Computed values

[HISS] SnPtSe4 (tin platinum selenide) (P-3m1): density of states within about 0.4 eV of the Fermi level = 0.080 states/eV per atom
[HISS] Y2Ir4NiGa3 (C222), Ge substituting for Ga (4-fold site), 1 in 9: density of states within about 0.4 eV of the Fermi level = 0.383 states/eV per atom
[GGA-PBEsol] MgCd5Hg2Te8 (Pm), neutral Te vacancy (site 5 of 8), 32-atom cell: density of states within about 0.4 eV of the Fermi level = 0.221 states/eV per atom
[GGA-PBEsol] intermetallic FePtNi2 (P4/mmm), neutral Fe antisite on the Ni site (FeNi), 32-atom cell: density of states within about 0.4 eV of the Fermi level = 0.899 states/eV per atom, spin polarisation near the Fermi level = -49.89 %, net spin moment of the cell = 39.92 μB, largest spin moment on one atom = 3.020 μB
[r²SCAN] ScZrTi2P2 (scandium zirconium titanium phosphide) (I4mm), neutral vacant Ti site (VTi), 30-atom cell: density of states within about 0.4 eV of the Fermi level = 0.703 states/eV per atom
[vdW-DF2] Ba2Pd3AuSn4 (P-4m2), neutral Au-on-Pd antisite (4-fold site), 30-atom cell: density of states within about 0.4 eV of the Fermi level = 0.540 states/eV per atom
[r²SCAN] NbWCrN3 (niobium tungsten chromium nitride) (Cm), neutral vacant Cr site (VCr), 24-atom cell: density of states within about 0.4 eV of the Fermi level = 0.165 states/eV per atom, spin polarisation near the Fermi level = 34.43 %, net spin moment of the cell = 2.128 μB, largest spin moment on one atom = 3.123 μB
[GGA-PBEsol] intermetallic Zr6SnBi2 (P31m), neutral vacant Zr site (VZr) (4-fold site), 27-atom cell: density of states within about 0.4 eV of the Fermi level = 0.744 states/eV per atom
[OFR2] intermetallic MgAu5Bi (P4/mmm): density of states within about 0.4 eV of the Fermi level = 0.359 states/eV per atom
[MVS] intermetallic Ti4CoPd (P4/mmm): density of states within about 0.4 eV of the Fermi level = 0.717 states/eV per atom, spin polarisation near the Fermi level = 4.43 %, largest spin moment on one atom = 1.157 μB
[r2SCAN+SOC] Sc3Se (scandium selenide) (Pnma), Sc-site In (InSc) (14-fold site), 1 in 24: density of states within about 0.4 eV of the Fermi level = 0.889 states/eV per atom
[r²SCAN] Nb5BGe3 (P63/mcm), neutral vacant Nb site (VNb) (17-fold site), 36-atom cell: density of states within about 0.4 eV of the Fermi level = 0.441 states/eV per atom
[GGA-PBEsol] HfIrGe (hafnium iridium germanide) (P63mc), neutral Hf antisite on the Ge site (HfGe), 36-atom cell: density of states within about 0.4 eV of the Fermi level = 0.531 states/eV per atom
[vdW-DF2] intermetallic Co2FeNi (Pmm2): density of states within about 0.4 eV of the Fermi level = 1.035 states/eV per atom, spin polarisation near the Fermi level = -48.71 %, largest spin moment on one atom = 2.437 μB
[HSE06+D3(BJ)] Pd3Se4 (R-3m), S substituting for Se (site 1 of 2), 1 in 16: density of states within about 0.4 eV of the Fermi level = 0.295 states/eV per atom
[AM05] Al2Co2Ir2MnHf (P-4m2): density of states within about 0.4 eV of the Fermi level = 0.334 states/eV per atom, spin polarisation near the Fermi level = 37.71 %, largest spin moment on one atom = 3.131 μB
[r2SCAN-L] intermetallic CaMg14Zr (P4/mmm), neutral interstitial O atom (O_i), 32-atom cell: density of states within about 0.4 eV of the Fermi level = 0.553 states/eV per atom
[HSE] Al5In3N7P (P3m1): density of states within about 0.4 eV of the Fermi level = 0.095 states/eV per atom
[r2SCAN+D3(BJ)] intermetallic VMo6 (R-3m), neutral vanadium antisite on the Mo site (next to 8 Mo), 28-atom cell: density of states within about 0.4 eV of the Fermi level = 0.516 states/eV per atom
[r2SCAN+SOC] TiIr4Zn2Ga (P4/mmm), Mo substituting for Ti, 1 in 4: density of states within about 0.4 eV of the Fermi level = 0.226 states/eV per atom
[GAM] Sc5PBi4 (Immm): density of states within about 0.4 eV of the Fermi level = 0.321 states/eV per atom
[GGA-PBEsol] SrCu2O3 (strontium copper oxide) (Cmmm), Cu-site Li (LiCu), 1 in 12: density of states within about 0.4 eV of the Fermi level = 0.295 states/eV per atom
[optB88-vdW+U] CrSnO2 (chromium tin oxide) (R-3m): density of states within about 0.4 eV of the Fermi level = 0.118 states/eV per atom, spin polarisation near the Fermi level = 0.50 %, largest spin moment on one atom = 3.019 μB
[HSE] intermetallic Mn2ZnGa9 (P1), middle pair: density of states within about 0.4 eV of the Fermi level = 0.346 states/eV per atom, spin polarisation near the Fermi level = -32.75 %, net spin moment of the cell = 12.52 μB, largest spin moment on one atom = 3.356 μB
[revTPSS] GaZr4C2P (P-6m2), Ga-site Sn (SnGa), 1 in 4: density of states within about 0.4 eV of the Fermi level = 0.381 states/eV per atom
[rMS-RPBEl] intermetallic MnFe2Al (F-43m), neutral vacant Fe site (VFe) (next to 4 Al and 4 Fe), 32-atom cell (remark: doubtful): density of states within about 0.4 eV of the Fermi level = 0.593 states/eV per atom, spin polarisation near the Fermi level = -0.52 %, net spin moment of the cell = 10.24 μB, largest spin moment on one atom = 3.468 μB
[r2SCAN+rVV10] ordered PtSe1.2Te0.8 (P-1), neutral vacant Pt site (VPt) (next to 6 Te), 30-atom cell: density of states within about 0.4 eV of the Fermi level = 0.324 states/eV per atom
[GGA-PBEsol] Ruddlesden-Popper Mn2Sr3O7, Mn-site Fe (FeMn), 1 in 8 (remark: not the ground state; doubtful: the moment doesn't fit the electron count, so bands are partly filled on this k-mesh): density of states within about 0.4 eV of the Fermi level = 0.231 states/eV per atom, spin polarisation near the Fermi level = 60.20 %, net spin moment of the cell = 24.78 μB, largest spin moment on one atom = 2.567 μB
[GGA-PBEsol] AgInSe2 (silver indium selenide) (R-3m), In-site Tl (TlIn), 1 in 7: density of states within about 0.4 eV of the Fermi level = 0.388 states/eV per atom
[SOGGA] L12 Pd3Ti, Pd-site Pt (PtPd), 2.08% Pt: density of states within about 0.4 eV of the Fermi level = 0.880 states/eV per atom
[HSE] ordered Hf1.75Ti0.25Ir (Cm), far pair: density of states within about 0.4 eV of the Fermi level = 0.274 states/eV per atom
[rev-vdW-DF2] ZnAl5S8 (zinc aluminum sulfide) (I-4m2), neutral Zn antisite on the S site (ZnS) (next to 3 Al and 1 Zn), 28-atom cell: density of states within about 0.4 eV of the Fermi level = 0.189 states/eV per atom